Simulation summary

Formula & Space group & Case & Theory & Remark & Result \\
\hline
beta-Ga$_2$O$_3$ & C2/m, #12 & sulfur–vacancy defect pair (SO–VO) & PBE0 & - & pair binding energy ($\mathrm{S_{O}}$ (q = +2) + $\mathrm{V_{O}}$ (q = +2) ⇌ ($\mathrm{S_{O}}$–$\mathrm{V_{O}}$) (q = +4), > 0 is attractive) -0.33 eV; pair binding energy ($\mathrm{S_{O}}$ (q = 0) + $\mathrm{V_{O}}$ (q = +2) ⇌ ($\mathrm{S_{O}}$–$\mathrm{V_{O}}$) (q = +2), > 0 is attractive) 0.55 eV; pair binding energy ($\mathrm{S_{O}}$ (q = 0) + $\mathrm{V_{O}}$ (q = 0) ⇌ ($\mathrm{S_{O}}$–$\mathrm{V_{O}}$) (q = 0), > 0 is attractive) 0.06 eV \\
monoclinic HfO$_2$ & - & indium–tin defect pair (InHf–SnHf) & PBE0 & - & pair binding energy ($\mathrm{In_{Hf}}$ (q = 0) + $\mathrm{Sn_{Hf}}$ (q = 0) ⇌ ($\mathrm{In_{Hf}}$–$\mathrm{Sn_{Hf}}$) (q = 0), > 0 is attractive) 0.05 eV; pair binding energy ($\mathrm{In_{Hf}}$ (q = -1) + $\mathrm{Sn_{Hf}}$ (q = 0) ⇌ ($\mathrm{In_{Hf}}$–$\mathrm{Sn_{Hf}}$) (q = -1), > 0 is attractive) 0.06 eV; pair binding energy ($\mathrm{In_{Hf}}$ (q = -1) + $\mathrm{Sn_{Hf}}$ (q = -2) ⇌ ($\mathrm{In_{Hf}}$–$\mathrm{Sn_{Hf}}$) (q = -3), > 0 is attractive) -0.22 eV \\
α-Al2O3 & R-3c & C on O's site next to interstitial Cu & PBE0 & the host may rearrange around C_O–Cu_i(-3); the host may rearrange around Cu_i(-1); a level of C_O–Cu_i may be missing & pair binding energy ($\mathrm{C_{O}}$ (q = -2) + $\mathrm{Cu_{i}}$ (q = -1) ⇌ ($\mathrm{C_{O}}$–$\mathrm{Cu_{i}}$) (q = -3), > 0 is attractive) 0.90 eV \\
Si & - & arsenic–germanium defect pair (AsSi–GeSi) & HSE06 & - & pair binding energy (E$_F$ at the VBM, > 0 is attractive) 0.01 eV; pair binding energy (E$_F$ at midgap, > 0 is attractive) 0.01 eV; pair binding energy (E$_F$ at the CBM, > 0 is attractive) 0.01 eV; pair binding energy (neutral defects, > 0 is attractive) 0.01 eV \\
GaN & - & tin–fluorine defect pair ($\mathrm{Sn_{Ga}}$–$\mathrm{F_{i}}$) & HSE06 & F_i can rearrange into a lower defect & pair binding energy (E$_F$ at the VBM, > 0 is attractive) -0.47 eV; pair binding energy (E$_F$ at midgap, > 0 is attractive) 0.80 eV; pair binding energy (E$_F$ at the CBM, > 0 is attractive) 0.80 eV; pair binding energy (neutral defects, > 0 is attractive) 3.32 eV \\
alpha-quartz SiO2 & P3221 & vacancy of O next to interstitial H & HSE06 & v_O–H_i(+3) is lower with its parts further apart; v_O–H_i(+3) may not be converged & pair binding energy ($\mathrm{V_{O}}$ (q = +2) + $\mathrm{H_{i}}$ (q = +1) ⇌ ($\mathrm{V_{O}}$–$\mathrm{H_{i}}$) (q = +3), > 0 is attractive) -1.66 eV \\
ordered Hf$_{0.5}$Zr$_{0.5}$O$_2$ & Pc, #7 & lanthanum–tungsten defect pair (LaZr–WHf), an ordered alloy & PBE0 & some electrons of La_Zr–W_Hf(-5) may be the host's own; La_Zr–W_Hf(-5) may not be converged; some electrons of W_Hf(-4) may be the host's own & pair binding energy ($\mathrm{La_{Zr}}$ (q = -1) + $\mathrm{W_{Hf}}$ (q = -4) ⇌ ($\mathrm{La_{Zr}}$–$\mathrm{W_{Hf}}$) (q = -5), > 0 is attractive) -0.20 eV \\
monoclinic ZrO$_2$ & - & silicon–titanium defect pair (SiZr–TiZr) & PBE0 & the host may rearrange around Si_Zr–Ti_Zr(+3); the host may rearrange around Ti_Zr(+2) & pair binding energy ($\mathrm{Si_{Zr}}$ (q = +1) + $\mathrm{Ti_{Zr}}$ (q = +2) ⇌ ($\mathrm{Si_{Zr}}$–$\mathrm{Ti_{Zr}}$) (q = +3), > 0 is attractive) 0.39 eV \\